Calculations on Zn at the Σ13 (510)[001] symmetric tilt grain boundary in bcc Mo (one solute atom per 0.76 nm²) with RPBE (remark: the same calculation in r2SCAN missed its lab check) yield a segregation energy at the most stable site, relative to a substitutional site in bulk Mo (negative = favorable segregation) of -0.52 eV.
Calculations on gaseous MnBr(CO)2 (name: bromodicarbonylmanganese) with B2GP-PLYP-D3(BJ)//ωB97X-D3(BJ) (remark: not checked against measurements; a ground state's spin is unsure; spin-contaminated) yield a vertical electron detachment energy of the anion of 2.10 eV.
Calculations on vacancy-mediated migration of tantalum in ruthenium monoaluminide in Pm-3m, no. 221 (substitutional on the Al site, paired with V_Al) with PBEsol on r2SCAN geometries (remark: not checked against measurements; the vacancy wasn't relaxed in its final electronic state) yield a binding energy of the solute–vacancy pair (positive values mean binding) of -0.10 eV.
With rev-vdW-DF2, we obtain for surface decomposition of CH3CH2CHC* to CH3CHCHC* + H* on the Si termination of CoSi2(111) (remark: not checked against measurements) a reaction energy E_rxn, non-interacting separate adsorbates of 0.05 eV.